DFT results

When 2H-YCuO2 is calculated with DFT-PBEsol, the mean relative phonon linewidth Γ/ω (PBEsol, 300 K) is 2.1 %, the PBEsol Boltzmann-transport lattice thermal conductivity κ_l along the lowest-κ direction at room temperature is 16.00 W/(m K), the max/min anisotropy ratio of κ_lat at room temperature from Boltzmann transport calculations using the PBEsol functional is 1.29, the largest eigenvalue of the κ_l tensor at room temperature (Peierls–Boltzmann equation, DFT-PBEsol) is 20.66 W/(m K), the PBEsol BTE phonon MFP at 50% thermal conductivity accumulation at room temperature is 145.0 nm and the orientation-averaged κ_ph at room temperature with all elements monoisotopic, from PBEsol Boltzmann transport is 17.79 W/(m K).